Calculated properties

AcNiGe2 [Pmmn], (112) surface, no spin
functional: r²SCAN
surface energy σ: 0.97 J/m^2

CsCl-type SmRh, (211)-oriented surface
functional: GGA-PBE
surface energy σ: 1.17 J/m^2